First-principles data

- BiSc3(BO3)4 (C2/c): r²SCAN energy above the convex hull of competing phases -1 meV atom⁻¹
- Cs2Rb6K6Si4Te3F24 (R-3m): r²SCAN energy above the convex hull of competing phases 14 meV atom⁻¹
- Li8 Mg1 Ni1 (No. 99): r²SCAN energy above the convex hull of competing phases 34 meV atom⁻¹, total density of states (TDOS) at E_F 0.44 per eV per atom
- MgRu3Os3Al2Si7 (P-1): r2SCAN+rVV10 energy above the convex hull of competing phases -1 meV atom⁻¹
- Bi1 Ge3 Th4 (No. 221): r2SCAN+rVV10 (remark: with spin-orbit coupling) energy above the convex hull of competing phases 71 meV atom⁻¹
- Cu2 O3 Ti1 (No. 12): r2SCAN+U energy above the convex hull of competing phases 80 meV atom⁻¹
- Mg38GeO40 (P1): HSE energy above the convex hull of competing phases 19 meV atom⁻¹
- PdTi4Te8 (P-3m1): r²SCAN energy above the convex hull of competing phases 20 meV atom⁻¹, total density of states (TDOS) at E_F 0.41 per eV per atom
- Cs2 Hg1 S4 Sn1 (No. 14): r2SCAN+rVV10 energy above the convex hull of competing phases 33 meV atom⁻¹
- Na4 S20 W5 (No. 1): r2SCAN+rVV10 energy above the convex hull of competing phases 50 meV atom⁻¹
- Al12 O17 (No. 8): r²SCAN energy above the convex hull of competing phases 115 meV atom⁻¹